Computed values

r²SCAN+rVV10 run on trigonal Cs₃Sn₂I₉ [P3̄m1] finished: color coordinate L* = 42, a* (CIELAB colour) = 0.00, colour coordinate b* = -9, colour coordinate C* (CIELAB) = 9
DFT (r2SCAN) run on cubic CrPtZn₂ [Fm3̄m] finished: color coordinate L* = 77, a* (CIELAB colour) = 4, colour coordinate b* = 1, colour coordinate C* (CIELAB) = 4
DFT (r2SCAN) run on monoclinic Ca₂AuZnN [P2₁/m] finished: color coordinate L* = 67, a* (CIELAB colour) = 2, colour coordinate b* = -3, colour coordinate C* (CIELAB) = 3
DFT (r2SCAN) run on cubic Na₂HgPb [F4̄3m] finished: color coordinate L* = 85, a* (CIELAB colour) = -7, colour coordinate b* = 4, colour coordinate C* (CIELAB) = 8
DFT (r2SCAN) run on monoclinic Hf₄CuSi₄ [C2/m] finished: color coordinate L* = 75, a* (CIELAB colour) = 0.00, colour coordinate b* = 2, colour coordinate C* (CIELAB) = 2
DFT (r2SCAN) run on cubic Fe₂NbSn [Fm3̄m] finished: color coordinate L* = 75, a* (CIELAB colour) = 4, colour coordinate b* = -5, colour coordinate C* (CIELAB) = 7
DFT (r2SCAN) run on monoclinic Y₂RhCu₂ [C2/m] finished: color coordinate L* = 78, a* (CIELAB colour) = 1, colour coordinate b* = 1, colour coordinate C* (CIELAB) = 1
DFT (r2SCAN) run on Ti3Ag [P4/nmm] finished: color coordinate L* = 80, a* (CIELAB colour) = 2, colour coordinate b* = 4, colour coordinate C* (CIELAB) = 4
DFT (r2SCAN) run on Zr4Mn7Ge6 [Im-3m] finished: color coordinate L* = 74, a* (CIELAB colour) = 4, colour coordinate b* = 1, colour coordinate C* (CIELAB) = 4
r²SCAN+rVV10 run on orthorhombic Ba₃Pt [Cmcm] finished: color coordinate L* = 76, a* (CIELAB colour) = -2, colour coordinate b* = 21, colour coordinate C* (CIELAB) = 21
DFT (r2SCAN) run on CaAl [Pbcm] finished: color coordinate L* = 80, a* (CIELAB colour) = 1, colour coordinate b* = 3, colour coordinate C* (CIELAB) = 3
r²SCAN+rVV10 run on Y4NiTeSe2 [P2/m] finished: color coordinate L* = 60, a* (CIELAB colour) = 6, colour coordinate b* = -1, colour coordinate C* (CIELAB) = 6
DFT (r2SCAN) run on tetragonal MnPd₆Ge [P4/mmm] finished: color coordinate L* = 82, a* (CIELAB colour) = -1, colour coordinate b* = -1, colour coordinate C* (CIELAB) = 2
DFT (r2SCAN) run on orthorhombic Sc₂ZrNi₃Al₃ [Amm2] finished: color coordinate L* = 81, a* (CIELAB colour) = -2, colour coordinate b* = 2, colour coordinate C* (CIELAB) = 3
DFT (r2SCAN) run on orthorhombic ScZrNi₂ [Amm2] finished: color coordinate L* = 79, a* (CIELAB colour) = 1, colour coordinate b* = 2, colour coordinate C* (CIELAB) = 2
DFT (r2SCAN) run on ScHf2InN [P4/mmm] finished: color coordinate L* = 77, a* (CIELAB colour) = -7, colour coordinate b* = -4, colour coordinate C* (CIELAB) = 8
DFT (r2SCAN) run on orthorhombic CoRhPt₂ [Cmmm] finished: color coordinate L* = 88, a* (CIELAB colour) = 0.00, colour coordinate b* = 3, colour coordinate C* (CIELAB) = 3
DFT (r2SCAN) run on CaPt3P [P4/nmm] finished: color coordinate L* = 80, a* (CIELAB colour) = 1, colour coordinate b* = 0.00, colour coordinate C* (CIELAB) = 1
DFT (r2SCAN) run on hexagonal FeNi₃ [P6̄m2] finished: color coordinate L* = 85, a* (CIELAB colour) = 1, colour coordinate b* = 4, colour coordinate C* (CIELAB) = 4
DFT (r2SCAN) run on orthorhombic Ti₃Al₅ [Pmmm] finished: color coordinate L* = 78, a* (CIELAB colour) = 0.00, colour coordinate b* = 3, colour coordinate C* (CIELAB) = 3
r²SCAN+rVV10 run on monoclinic Ba₂Pt₂Sb [C2/c] finished: color coordinate L* = 72, a* (CIELAB colour) = 4, colour coordinate b* = 3, colour coordinate C* (CIELAB) = 5
DFT (r2SCAN) run on Y3Mg7Ir4 [C2/m] finished: color coordinate L* = 81, a* (CIELAB colour) = 0.00, colour coordinate b* = 3, colour coordinate C* (CIELAB) = 3
DFT (r2SCAN) run on monoclinic La₂PdAu [P2₁/m] finished: color coordinate L* = 74, a* (CIELAB colour) = 5, colour coordinate b* = 6, colour coordinate C* (CIELAB) = 8
DFT (r2SCAN) run on hexagonal V₂AlN [P6₃/mmc] finished: color coordinate L* = 75, a* (CIELAB colour) = 2, colour coordinate b* = -2, colour coordinate C* (CIELAB) = 3